Q: What does HSE06 give for TlSbO2 (C2/c)?
A: The computed Eg is 1.79 eV.

Task: estimate the HSE06 result for Li2CrN2 (P4_2/nmc).
Answer: computed Eg 0.00 eV